Simulation summary

Within transition-state theory on HSE06-D3(BJ)//r²SCAN+rVV10, dicarbonyl(cyclopentadienyl)(ethyl)ruthenium adsorbed on a full inhibitor layer of acetic acid (bound by AcOH + NH2* → C2H3O2* + NH3; 4.3 per nm²) on amorphous Si$_3$N$_4$ film surface with NH$_2$ and NH site densities of 4.3 and 4.3 nm⁻², respectively (A = 1.16 nm², P = 10 Pa) (remark: not checked against measurements; one patch of a glass that a learned potential made; the slab has a lower form; with estimated vibrations) is found to have a log10 of the equilibrium fractional coverage by the intact molecule, ignoring reactions (250 °C) of -6.8.
Within transition-state theory on r²SCAN+rVV10, tetrakis(dimethylamido)molybdenum adsorbed on a full inhibitor layer of acetic acid (bound by AcOH + OH* → C2H3O2* + H2O; 3.4 per nm²), less one molecule per cell, on amorphous SiO2 with 4.1 OH per nm² (1.45 nm² cell, gas at 10 Pa) (remark: not checked against measurements; one patch of a glass that a learned potential made; the slab has a lower form; with estimated vibrations) is found to have a log10 of the equilibrium fractional coverage by the intact molecule, ignoring reactions (250 °C) of -11.7.
Tricarbonyl(cycloheptatriene)molybdenum adsorbed on a full inhibitor layer of bis(dimethylamino)dimethylsilane (bound by SiMe2(NMe2)2 → SiC4H12N* + C2H6N*; 1.3 per nm²) on clean tungsten (110) surface (A = 1.48 nm², P = 10 Pa) was studied in transition-state theory on rev-vdW-DF2//r²SCAN+rVV10 (remark: not checked against measurements; it binds more strongly between the inhibitors; with estimated vibrations), where its log10 of the equilibrium fractional coverage by the intact molecule, ignoring reactions (250 °C) equals -10.0.
Within transition-state theory on HSE06-D3(BJ)//r²SCAN+rVV10, dichlorodimethylsilane adsorbed on a-Al$_2$O$_3$ (7.2 OH/nm²) (A = 1.11 nm², P = 10 Pa) (remark: not checked against measurements; one patch of a glass that a learned potential made; the slab has a lower form) is found to have a log10 of the equilibrium fractional coverage by the intact molecule, ignoring reactions (250 °C) of -5.0.
Tricarbonyl(trimethylenemethane)ruthenium adsorbed on a full inhibitor layer of CF3COOH (bound by CF3COOH → C2O2F3* + ½ H2; 6.3 per nm²), less one molecule per cell, on bare Ru(0001) (1.57 nm² cell, gas at 10 Pa) was studied in transition-state theory on optB88-vdW//r²SCAN+rVV10 (remark: not checked against measurements; with estimated vibrations), where its log10 of the equilibrium fractional coverage by the intact molecule, ignoring reactions (250 °C) equals -10.3.
Dimethylbis(methylcyclopentadienyl)hafnium adsorbed on a full inhibitor layer of aniline (bound by aniline + OH* → C6H6N* + H2O; 4.2 per nm²) on a-HfO$_2$ (6.7 OH/nm²) (A = 1.19 nm², P = 10 Pa) was studied in transition-state theory on HSE06-D3(BJ)//r²SCAN+rVV10 (remark: not checked against measurements; crowded by its periodic images; one patch of a glass that a learned potential made; with estimated vibrations), where its log10 of the equilibrium fractional coverage by the intact molecule, ignoring reactions (250 °C) equals -7.8.
Within transition-state theory on rev-vdW-DF2//r²SCAN+rVV10, MoO2Cl2 adsorbed on Si(100)-(2×1), with one OH and one H on each dimer, and every OH on the same side of the row (1.18 nm² cell, gas at 10 Pa) (remark: not checked against measurements) is found to have a log10 of the equilibrium fractional coverage by the intact molecule, ignoring reactions (250 °C) of -6.9.
Within transition-state theory on optB88-vdW//r²SCAN+rVV10, bis(ethylbenzene)molybdenum adsorbed on a full inhibitor layer of acetic acid (bound by AcOH → C2H3O2* + ½ H2; 5.6 per nm²) on bare TiN(100) (1.78 nm² cell, gas at 10 Pa) (remark: not checked against measurements; with estimated vibrations) is found to have a log10 of the equilibrium fractional coverage by the intact molecule, ignoring reactions (250 °C) of -8.3.